Calculated properties

Q: What does r2SCAN meta-GGA give for ZrNiAs (space group P-6m2)?
A: The energy of formation is -0.96 eV/atom.

Task: estimate the r2SCAN meta-GGA result for Ba2Zn3 (space group Cmcm).
Answer: energy of formation -0.18 eV/atom

Q: What does r2SCAN+rVV10 give for Cs2 Mn1 Se3 (space group #63)?
A: The energy of formation is -1.09 eV/atom.

Task: estimate the r2SCAN meta-GGA result for Hf1 Ir4 Mg3 (space group #123).
Answer: energy of formation -0.65 eV/atom

Task: estimate the r2SCAN meta-GGA result for Cu3 H2 Mo2 O10 (space group #2).
Answer: energy of formation -1.44 eV/atom

Task: estimate the r2SCAN+U result for Co3 O7 P1 (space group #160).
Answer: energy of formation -1.55 eV/atom

Q: What does r2SCAN meta-GGA give for Hf2Au2Al (space group Cmmm)?
A: The energy of formation is -0.50 eV/atom.

Task: estimate the r2SCAN+rVV10 result for Cl1 Cs6 F2 H3 (space group #12).
Answer: energy of formation -1.48 eV/atom